We ran LDA on SnTiPb2O6 [P4mm, #99] (+2% uniaxial strain along [110]) (remark: doubtful: it relaxed to a cell whose proportions differ from the given one's by over 8%) and found that its strain energy is 2.181 meV atom⁻¹ and its longitudinal stress in uniaxial tension (+) or compression (−) is 2.945 GPa.
When wurtzite indium antimonide [P6_3mc, #186] (+0.75% shear strain between [1-100] and [11-20]) is calculated with PET-OMAD-S+D3(BJ) (machine-learned potential), the strain energy is 0.062 meV atom⁻¹ and the shearing stress (τ) is 0.104 GPa.
When MnFe2Ga [I4/mmm] (+1.5% biaxial strain in the (001) plane) is calculated with MACE-MPA-0 (machine-learned potential), the strain energy is 1.369 meV atom⁻¹ and the avg. in-plane stress (+ = tension) is 1.325 GPa.
When barium magnesium niobate (Ba3MgNb2O9) [P-3m1, #164] (-2.4% uniaxial strain along [0001]) is calculated with SevenNet-l3i5 (machine-learned potential), the strain energy is 5.480 meV atom⁻¹ and the longitudinal stress in uniaxial tension (+) or compression (−) is -5.178 GPa.